| Crystal | Space group | Case | Method | Remark | Result |
|---|---|---|---|---|---|
| fcc Cu(111) leads across roughly 10 Å of liquid-quenched W2N | - | energetically lowest of 3 small configurations, bottom layer first, close-packed directions parallel, twinned leads | DFT (PBEsol) | the same calculation in r2SCAN missed its lab check; a learned potential made the glass | rigid work of separation (at the weakest rigid cut) 3.23 J/m²; relaxed work of separation (at the weakest rigid cut) 3.13 J/m²; rigid work of separation (between the lower Cu and the W2N) 3.46 J/m²; rigid work of separation (between the W2N and the upper Cu) 3.51 J/m² |
| monoclinic hafnium oxide | P21/c, monoclinic | S_O center, neutral defect at a three-coordinate O site, S displaced from the site on relaxation, 1×10²⁰ defects per cm³, isotropic average | r2SCAN + T-matrix and Boltzmann transport | this method missed its lab check; the host's anharmonic force constants fit less well than usual | lattice thermal conductivity at 200 K 16.5 W/(m K); lattice thermal conductivity at 400 K 8.43 W/(m K); lattice thermal conductivity at 600 K 5.86 W/(m K) |
| Si (Fd-3m) with Ga on 0.463% of the Si sites (2.3×10²⁰ cm⁻³) | - | periodic array of neutral dopants, at the undoped r2SCAN lattice | DFT (r2SCAN) | - | mean linear lattice strain if the cell were freed 0.020 %; linear lattice strain per dopant density 0.89 Å³ |
| aqueous conversion of [Hf(HPO4)(H2PO4)(OH)(H2O)3] (pentagonal bipyramidal, singlet, ligand bound by 3 phosphoryl O, protonated at phosphoryl O ×3) to [Hf(HPO4)(H2PO4)(OH)(H2O)4] (pentagonal bipyramidal, singlet, ligand bound by 2 phosphoryl O, protonated at phosphoryl O ×3) | - | balanced by liquid water; ligand, in any protonation state: phosphate | LC-ωPBE-D3(BJ)/SMD//B3LYP-D4 with no outer waters | not checked against measurements | standard Gibbs energy change at 25 °C 29.9 kJ/mol |